Simulation summary

Q: What does transition-state theory on r2SCAN+rVV10 give for an isolated Ag adatom on strained Ir(111) (in-plane ε_xx = ε_yy = −1.5%) (remark: not checked against measurements; only a scale, as the barrier is under 3 kT)?
A: The hopping rate per path in the easiest direction at 250 °C is 1.3e+11 s⁻¹ and the hopping rate per path in the easiest direction at 400 °C is 2.2e+11 s⁻¹.

Task: estimate the optB88-vdW on rev-vdW-DF2 geometries result for an ordered monolayer of the phosphonic acid C11H25O4P (R-PO(OH)2 → RPO3H* + ½ H2, R = 11-hydroxyundecyl) on bare Ni(111) surface (3.85 × 10¹⁴ molecules/cm², 1 per cell) (remark: not checked against measurements).
Answer: average reaction energy per adsorbate (uncoated surface and gas as reference, negative = favourable) -2.82 eV

Task: estimate the RPBE on r2SCAN geometries result for Zr on Ru's site in amorphous Ru50Ti50 (mean over sites) (remark: not checked against measurements; a learned potential made the glass).
Answer: site-substitution energy against elemental bulk Zr and Ru 0.65 eV

Q: What does HSE06 hybrid DFT give for the calcium-fluorine pair (Ca(Hf)–F(i)) in baddeleyite-type HfO2 (total spin moment of 1 μB in the -2 charge state and 0 μB in the -3 charge state, with a metastable structure in the -3 charge state) (remark: one charge is never the lowest (negative U); such values missed their lab check)?
A: The luminescence band width at 0 K for capture of an electron by the defect with charge -2 is 0.67 eV.

Task: estimate the r2SCAN meta-GGA result for anatase TiO2 (I41/amd) with Cl on 3.12% of the O sites (1.8×10²¹ cm⁻³) (periodic array of neutral dopants, at the undoped r2SCAN lattice, a competing form, site symmetry mm2) (remark: not checked against measurements).
Answer: energy relative to the preferred form with site symmetry m 0.48 eV, avg. NN bond length at the Cl atom 2.279 Å, minimum nearest-neighbour distance of Cl 2.171 Å, longest Cl nearest-neighbor bond length 2.496 Å and displacement of the Cl atom from its ideal lattice site 0.38 Å

Q: What does r2SCAN meta-GGA give for an In atom (bonded to 6 O; 3.69 Å from the defect) at an O vacancy with one H 2.8 Å away (charge -1; as H on metal; the missing O was bonded to 3 In; the metals nearest to the vacant site are In at 1.6 Å, In at 1.8 Å, In at 2.3 Å, In at 3.2 Å and Ga at 3.6 Å) in amorphous multicomponent oxide with In, Ga and Zn cations in a mole ratio of 3:1:1 (remark: such values missed their lab check, which had only other elements; a learned potential made the glass; it may ionize in a larger cell; metals trap two of the electrons, and in HSE06 such forms are almost never as stable as charge +1)?
A: The ¹¹⁵In quadrupolar coupling constant C_Q is -273 MHz and the quadrupole asymmetry parameter η is 0.29.

Task: estimate the r2SCAN with HSE06 band edges result for a tantalum-for-silicon substitution (TaSi) in ZrSiO4 (space group I41/amd) (remark: a further charge may be stable; this method missed its lab check).
Answer: most positive stable charge state 1 e

Q: What does r2SCAN ΔSCF on r2SCAN+rVV10 geometries give for a Cl atom (bonded to Si) of intact adsorbed SiCl2 on pristine (010) facet of Pnma NiSi (smallest lattice constant b) (θ = 0.89 nm⁻²) (remark: not checked against measurements; the thin slab distorts; the surface is metastable, as it has a lower form; at best metastable, as a reacted form is lower)?
A: The Cl 2p3/2 BE shift (after adding the work function of the surface without adsorbates, reference: Cl attached to Si in SiCl2 vapor) is -2.25 eV, the Cl 2p3/2 BE shift, initial-state part (adsorbate-free surface WF added, reference: Cl bonded to Si in gas-phase SiCl2) is -0.10 eV and the Cl 2p3/2 BE shift due to final-state effects, referenced to Cl bound to Si in SiCl2 vapor (WF of the adsorbate-free surface added to the BE) is -2.15 eV.

Task: estimate the r2SCAN meta-GGA result for As-site N at the 90° Ga-core Shockley partial in GaAs (space group F-43m) (Burgers vector 1/6⟨112⟩, line along ⟨110⟩, glide plane (111), core structure: glide set, with the double-period reconstruction, one defect per 16.0 Å of line) (remark: this method missed its lab check in Si).
Answer: dislocation binding energy of the defect with charge 0, positive if attractive 0.59 eV

Q: What does r2SCAN on r2SCAN+rVV10 geometries give for a surface In atom (bonded to 3 As, and to Cl of the adsorbate; 0.5 Å below the adsorbate-free surface's top heavy atom) beside intact adsorbed HfCl4 on bare In0.5Ga0.5As (110) substrate (θ = 0.69 nm⁻²) (remark: the alloy is an ordered stand-in)?
A: The Bader effective charge of indium in the ground state is 0.82 e and the q_Bader(In) with the core hole (hole charge included) is 0.92 e.

Task: estimate the DFT (PBEsol) result for interstitial carbon at the Σ3 symmetric tilt grain boundary with (111) boundary plane and [1-10] tilt axis in fluorite NiSi2 (1 solute atom per 0.88 nm²) (remark: not checked against measurements).
Answer: Rice-Wang ΔW_sep per solute, most favorable free-surface site on either side of the fracture (< 0 embrittling) 0.35 eV

Task: estimate the r2SCAN with a full core hole result for an O atom (neighbours Ga at 1.82 Å (which has 4 O), Zn at 1.95 Å (4 O), Ga at 2.01 Å (4 O); 2.88 Å from the defect) at an O vacancy (charge 0; the missing O was bonded to 3 Ga; nearest metals Ga at 1.5 Å, Ga at 1.5 Å, Ga at 2.0 Å, Ga at 3.2 Å and Zn at 3.3 Å) in amorphous Ga-Zn oxide (Ga:Zn = 5:1) (1 eV broadening, energy scale calibrated to ZnO's measured peak) (remark: not checked against measurements; a learned potential made the glass).
Answer: σ_peak (O K-edge absorption, 1st of 2 peaks) 1.28 Mb and σ_abs at O K-edge peak 2 of 2 0.66 Mb

Task: estimate the DD-PBE0 on HSE06 geometries result for F on O's site next to F on O's site in α-quartz GeO2 (space group P3121) (charge +1, spin 1/2, about C1 symmetry, nucleus: F with 1 Ge at 1.79 Å, part of the defect, 2.18 Å from the atom with the most spin) (remark: this charge is never the stable one).
Answer: isotropic part of the fluorine-19 hyperfine coupling 782 MHz, anisotropic hf coupling A_aniso of ¹⁹F (A∥ = A_iso + 2A_aniso) 152 MHz and spin density integrated over the atom's Voronoi cell 0.102 electrons

Task: estimate the r2SCAN+rVV10 result for antipolar orthorhombic (Pbca) HfO2 with La on 9.38% of the cation sites and P on 9.38% of the cation sites (stress-free, one quasi-random Hf26La3P3O64 cell).
Answer: average volume per cation 33.85 Å^3

Task: estimate the r2SCAN+rVV10 result for InMe3 adsorbed on α-quartz SiO2(0001) with 9.7 F per nm² (coverage 0.70 per nm², intact).
Answer: surface deformation energy 0.02 eV, adsorbate contribution to the deformation energy 0.01 eV, interaction energy between the deformed adsorbate and the deformed surface -0.51 eV and adsorption energy contribution from nonlocal vdW correlation -0.31 eV

Task: estimate the PBE0-D3(BJ)/SMD//B3LYP-D4 result for H3PO4-promoted aqueous Ge-Ge hydrolysis in germanium modeled as the Ge(GeH3)3-GeH3 cluster (reactants plus 3 explicit H2O, etchant conc. 1 M, direct non-adduct route) (remark: this method missed its lab check; ωB97M-V's barriers for Ge and SiGe are far above those from measured etch rates).
Answer: overall free-energy barrier ΔG‡ (25 °C, largest climb from the reactants or any earlier minimum) 181.5 kJ/mol and lg(k/s⁻¹) per bond from Eyring theory at 25 °C and c(etchant) = 1 mol/L -19.0

Task: estimate the PBEsol on r2SCAN geometries result for zirconium diffusion by exchange with a vacancy in RhAl (space group Pm-3m) (on the Rh sublattice, in a pair with one Rh vacancy) (remark: not checked against measurements; may not be converged with the cell's size).
Answer: impurity–vacancy binding energy (positive if attractive) 0.30 eV

Task: estimate the r2SCAN meta-GGA result for a Zn atom (bonded to 4 O; 3.06 Å from the defect) at an O vacancy holding two H (charge 0; as two H on metals; the missing O was bonded to 1 Ga and 3 Zn; nearest metals Zn at 1.9 Å, Zn at 2.0 Å, Zn at 2.5 Å, Ga at 3.2 Å and Zn at 3.3 Å) in amorphous multicomponent oxide with In, Ga and Zn cations in a mole ratio of 2:1:3 (remark: not checked against measurements; a learned potential made the glass; with the core hole its sign may differ).
Answer: initial-state contribution to the Zn 1s binding energy shift from the average over Zn atoms in the defect-free film -0.15 eV and Zn 1s binding energy shift in the initial-state approximation, relative to the same atom without the defect 0.09 eV

Q: What does DFT-LDA give for polar orthorhombic (Pca21) ZrO2 with Ba on 3.12% of the cation sites and Mo on 3.12% of the cation sites (stress-free, one quasi-random Zr30BaMoO64 cell, lowest unconstrained path found for polarization reversal in 32 formula units) (remark: not checked against measurements)?
A: The polarization switching barrier is 16.0 meV per formula unit.

Task: estimate the RPBE at r2SCAN's lattice result for the tungsten-hydrogen pair (W(Hf)–H(i)) in ordered Hf0.5Zr0.5O2 (space group Pc) (C1-symmetric defect in the -2 charge state, polar orthorhombic host with alternating hafnium and zirconium (001) planes).
Answer: H–W bond length at the defect 1.714 Å

Q: What does HSE06 hybrid DFT give for an O interstitial defect near the Al2O3–GaN(0001) interface (2.2 Å into the GaN from interface 1, the Ga face, (0001), of GaN against Al2O3, bonded to 4 Ga at charge +2, bonded to 3 Ga at charge -2, Fermi level at the VBM of GaN, against O2 molecules) (remark: one site in one model; includes a wider rearrangement of the stack; the defect moves or rebonds away from this site; its depth differs with its charge; not checked against measurements)?
A: The E^f (q = +1) is -0.57 eV.

Task: estimate the r2SCAN+rVV10 result for an F atom (bonded to 3 Mg of the surface; accepting an H bond from O) of reacted CF2 (split into CHFO (with OH from the slab, with no bond to the surface) and F (on Mg)) on hydroxylated (111) surface of MgO with a bridging OH coverage of 13.1 nm⁻² (θ = 1.09 nm⁻²) (remark: other products may be lower).
Answer: min. F-Mg bond length (to surface) 2.04 Å, length of the longest bond from fluorine to surface magnesium 2.06 Å, acceptor···H separation in the H bond accepted from O–H 1.42 Å and height above the topmost non-hydrogen atom of the adsorbate-free surface 0.0 Å

Q: What does r2SCAN meta-GGA give for a Si dangling bond (backed by two O and one Si) with Al in place of the Si near the interface of SiO2 on Si0.75Ge0.25(110) strained to Si (1.4 Å from interface 1 on the amorphous SiO2 side) (remark: one site in one model; not checked against measurements)?
A: The passivation reaction energy (negative if exothermic) exchanging atoms with fcc Al and Si (Fermi level at mid-gap of Si0.75Ge0.25) is -1.47 eV.

Task: estimate the r2SCAN+rVV10 result for a neutral B atom on Al's site in clean AlN(000-1)-2×2 with Al adatoms (1.00 nm² cell) (remark: this method missed its lab check).
Answer: adatom-site segregation energy from layer 6, negative if favorable -1.63 eV, E_seg(6→2), negative = favourable -0.94 eV and E_seg, 6th → 4th layer (negative if favorable) -0.12 eV

Q: What does r2SCAN+rVV10 give for fluorinated bixbyite Y2O3(111), with 3.1 bridging F per nm² (in-plane supercell area: 1.94 nm2)?
A: The HOMO level of the slab's upper half relative to vacuum is -6.03 eV and the LUMO level of the upper half of the slab relative to vacuum is -1.80 eV.

Task: estimate the r2SCAN+rVV10 result for the etch step (*N)(*O)2Si(NH2) + H2O(g) → (*N)(*O)Si(NH2)(OH) + *OH (H2O breaking the Si-O back bond) on NH2/OH/NH-terminated a-Si2N2O (1.7, 3.4 and 3.4 groups/nm², respectively) (Si site with initial bond lengths Si-O 1.63, 1.64 Å and Si-N 1.71, 1.72 Å, breaking the 1.63 Å bond, 1.18 nm² cell) (remark: not checked against measurements; one patch of a glass that a learned potential made; one site of one small amorphous model; the surface is metastable, as it has a lower form).
Answer: pre-reaction adsorption energy (negative = favorable) -0.92 eV and reaction energy E_rxn of product formation at the best site located, referenced to infinitely separated reactants -0.26 eV

Q: What does DFT-LDA give for a (001)-stacked superlattice of perovskite-structured SrTiO3 and SrHfO3 (2 and 2 cation planes in turn, stress-free, space group Pmc21, pseudocubic axes a ≤ b, single domain at 0 K and fixed strain) (remark: the same calculation in r2SCAN+rVV10 missed its lab check; the cell is polar, so this may be a frozen ferroelectric's response; omits the quantum motion that keeps real SrTiO3 non-polar)?
A: The average static dielectric constant is 40.0, the total (electronic + ionic) out-of-plane dielectric constant is 45.9, the zero-frequency relative permittivity along a is 37.1, the zero-frequency dielectric constant for E ∥ b is 37.1 and the c-axis static κ is 45.9.

Q: What does r2SCAN on HSE06 geometries give for ruthenium at an interstitial site (Ru(i)) in 4H-SiC (4H polytype, charge +1, spin 1/2, about Cs symmetry, nucleus: C with 4 Si at 1.84 to 2.02 Å and 1 Ru at 2.21 Å, 2.21 Å from the atom with the most spin) (remark: in a test radical the isotropic part was over 25% off the all-electron value)?
A: The ¹³C Fermi contact term a is 16.1 MHz and the ¹³C anisotropic hyperfine parameter b (A∥ = a + 2b) is 3.22 MHz.

Task: estimate the LAK with a full core hole on r2SCAN geometries result for an O atom (neighbours Zn at 1.92 Å (which has 4 O), Ga at 1.92 Å (5 O), In at 2.05 Å (6 O)) in amorphous multicomponent oxide with In, Ga and Zn cations in a mole ratio of 3:1:2 (non-defective cell, melt-quench realization 5, spectrum broadened by 1 eV, photon energies calibrated using the experimental ZnO peak) (remark: such values missed their lab check; a learned potential made the glass).
Answer: rising-edge energy at 0.25 Mb in the O K-edge absorption spectrum 531.53 eV, E_centroid (O K-edge XAS, 528–548 eV) 538.52 eV, O K-edge NEXAFS peak position (1st of 2) 533.4 eV and energy of the 2nd of 2 maxima in the oxygen K-edge X-ray absorption spectrum 538.8 eV

Task: estimate the ωB97M-V/SMD//B3LYP-D4 result for the WO2(OH)-NHWO2OH + H2O2 reaction (aq, W–N cleavage, O–O retained, cluster model of oxidized W nitride surface) (3 extra explicit H2O, [etchant] = 1 M, incoming ligand coordinates to the metal first) (remark: this method missed its lab check; includes the metal's uptake of water; the metal may hold too few waters; forms with a further bridge, which can be much lower, were left out).
Answer: G_rel of the reactant complex (RC) at 25 °C, with the infinitely separated reactants set to zero -35.6 kJ/mol, free energy of the W–O bond-forming transition state TS1 relative to the isolated reactants at 25 °C -34.1 kJ/mol, ΔG of the intermediate vs. separated reactants (bond intact, new ligand other than H2O on the metal, 25 °C) -42.5 kJ/mol, ΔG‡(TS2) with respect to the separated reactants for W–N bond scission at 25 °C -15.3 kJ/mol and Gibbs free energy of the product complex relative to the separated reactants at 25 °C -118.9 kJ/mol

Task: estimate the RPBE on r2SCAN geometries result for a cadmium-for-carbon substitution (CdC) in Ta2C (space group P-3m1) (Δμ_i ≤ 0 and vacancy E_f ≥ 0 as the only bounds on the rich limits, no limits from other compounds) (remark: not checked against measurements).
Answer: Cd impurity formation energy in the Ta-rich limit, referenced to bulk Cd 7.50 eV and Cd impurity formation energy in the C-rich limit, referenced to bulk Cd 9.48 eV

Task: estimate the LAK ΔSCF on r2SCAN geometries result for a Zn atom (neighbours O at 1.98, 1.99, 2.17 and 2.20 Å; H at 1.67 Å; nearest metal Zn at 2.92 Å; 1.67 Å from the defect) at interstitial H (charge -1; as H on metal; nearest metals Zn at 1.7 Å, Zn at 2.0 Å, In at 2.0 Å, In at 2.8 Å and Zn at 3.3 Å) in amorphous In-Zn oxide (In:Zn = 1:2) (remark: not checked against measurements; a learned potential made the glass; it may ionize in a larger cell; usually not the lowest form at this charge; without the cell's charged background, about 0.2 eV higher per unit of positive charge).
Answer: ΔE_B(Zn 2p) with respect to the pristine-film Zn average -0.28 eV